When a neutral Pt-site vacancy (site 1 of 3) in rhombohedral Mg2Hf2Pt3 (R3m) (28-atom host supercell, chemical potentials taken from the elemental phases) is calculated with MS-B86bl (remark: doubtful: it includes the strain energy of another functional's geometry), the ΔE_f is 3.83 eV.
We ran MS0 on a neutral W-site vacancy (next to 4 Nb, 2 Ta and 2 W) in tetragonal TaNb2W5 (I4/mmm) (32-atom host supercell, chemical potentials taken from the elemental phases) (remark: doubtful: it includes the strain energy of another functional's geometry) and found that its ΔE_f is 3.68 eV.
We ran r2SCAN on a neutral Sr-on-Pt antisite in SrPt2Cd4 (P42/mnm) (28-atom cell, from the pure elements) and found that its ΔE_f is 2.46 eV.
When a neutral vanadium-on-Ta antisite (site 3 of 3) in hexagonal Ta4NbVN6 (P-6) (36-atom host supercell, chemical potentials taken from the elemental phases) is calculated with r2SCAN+SOC (remark: doubtful: it includes the strain energy of another functional's geometry), the ΔE_f is 0.76 eV.
When a neutral Nb-on-Mo antisite in tetragonal Nb2MoSi2 (P4/mbm) (30-atom host supercell, chemical potentials taken from the elemental phases) is calculated with PBEsol, the ΔE_f is -0.44 eV.
We ran r2SCAN on a neutral Ge-on-Si antisite (next to 4 Ge) in rhombohedral SiGe (R3) (Ge-rich limit, 32-atom supercell) and found that its ΔE_f is 0.36 eV.
When a neutral Pd-site vacancy in monoclinic PdSe6Cl2 (P2_1/c) (36-atom host supercell, chemical potentials taken from the elemental phases) is calculated with rVV10, the ΔE_f is 1.65 eV.
We ran PBEsol on a neutral Sb-on-Ag antisite in tetragonal Pd6AgSb (P4/mmm) (32-atom host supercell, chemical potentials taken from the elemental phases) and found that its ΔE_f is -1.80 eV.